DFT results

1. Nb$_{3}$Mo (P4/mmm, no. 123), Vac$_\text{Mo}^{0}$ defect, Mo-rich limit, 32-atom supercell: PET-OMat-S (machine-learned potential) defect formation energy 2.9 eV
2. Cr$_{2}$Te$_{2}$BrI, two-dimensional crystal: LDA density of electronic states g(E) within roughly 0.4 eV on either side of the Fermi level 0.298 states/eV per atom, degree of spin polarisation around E$_{F}$ 74.45 %, maximum atom-resolved spin moment 3.443 Bohr magnetons
3. MgScTiS$_{4}$ (Imma, no. 74), Vac$_\text{Mg}^{0}$ defect, supercell size: 28 atoms: r2SCAN+D3(BJ) density of electronic states g(E) within roughly 0.4 eV on either side of the Fermi level 0.131 states/eV per atom, degree of spin polarisation around E$_{F}$ 78.11 %, total spin moment per cell 2 Bohr magnetons, maximum atom-resolved spin moment 0.441 Bohr magnetons
4. CaZn2Sn2 (P4/nmm), neutral Zn vacancy (5-fold site), 30-atom cell, from the pure elements: PET-OMAD-S (machine-learned potential) defect formation energy 0.0 eV
5. MgHfPt$_{2}$Bi$_{2}$ (I$\bar{4}$2d, no. 122), (110) face, 4.6 Å thick film: HSE06 calculated electronic band gap 0.5 eV
6. ScFe$_{6}$Ga$_{6}$ (C2/m, no. 12), Al$_\text{Ga}$ defect (site 2 of 3), sublattice concentration 1/12: HSE06 (remark: doubtful: it includes the strain energy of another functional's geometry) energy of substitution -0.1 eV
7. HfWSi (Pnma, no. 62), As$_\text{Si}$ defect, sublattice concentration 1/8: AM05 (remark: doubtful: it includes the strain energy of another functional's geometry) energy of substitution 0.7 eV
8. Ti4Nb4Zn (I4/mmm): GGA-PBEsol density of electronic states g(E) within roughly 0.2 eV on either side of the Fermi level 1.203 states/eV per atom, G$_{H}$ 49.80 GPa, polycrystalline Young's modulus (Hill) 134.0 GPa, c$_{11}$ 208.3 GPa, c$_{12}$ 104.8 GPa, c$_{13}$ 118.8 GPa
9. LiYB$_{4}$H$_{16}$ (P$\bar{4}$2m, no. 111), Vac$_\text{H}^{0}$ defect (site 1 of 3), supercell size: 44 atoms: r2SCAN+rVV10 total spin moment per cell 1 Bohr magnetons, maximum atom-resolved spin moment 0.311 Bohr magnetons
10. Co$_{2}$Ni$_{2}$InSb (P$\bar{6}$m2, no. 187): r²SCAN (remark: not the ground state; doubtful) formation energy 0.1 eV atom⁻¹
11. Ba$_{2}$WO$_{3}$F$_{4}$ (Cc, no. 9), As$_\text{O}$ defect (site 3 of 3), sublattice concentration 1/12: r²SCAN total spin moment per cell 1 Bohr magnetons, maximum atom-resolved spin moment 0.447 Bohr magnetons
12. Y$_{4}$Sc$_{3}$InN$_{8}$ (P2/m, no. 10), Vac$_\text{Sc}^{0}$ defect (site 1 of 2), supercell size: 32 atoms: r2SCAN+D3(BJ) total spin moment per cell 2.961 Bohr magnetons, maximum atom-resolved spin moment 0.386 Bohr magnetons
13. Ba$_{3}$SrNb$_{2}$O$_{9}$ (P$\bar{3}$m1, no. 164), As$_\text{O}$ defect (6-fold site), sublattice concentration 1/18: GGA-PBEsol energy of substitution 6.2 eV
14. BaMg$_{2}$LaCo (P4/mmm, no. 123), La$_\text{Mg}^{0}$ defect, supercell size: 30 atoms: HSE06 density of electronic states g(E) within roughly 0.4 eV on either side of the Fermi level 0.556 states/eV per atom
15. Pt$_{5}$Al (P$\bar{6}$2m, no. 189), Vac$_\text{Pt}^{0}$ defect (next to 2 Al and 10 Pt), Al-rich limit, 36-atom supercell: GGA-PBEsol defect formation energy 0.9 eV
16. Cu$_{3}$NbSe$_{3}$Te (R3m, no. 160), Sb$_\text{Te}$ defect, sublattice concentration 1/4: r²SCAN lattice parameter a 8.180 Å, lattice constant c 9.787 Å, volumetric strain based on volume per atom -0.111 %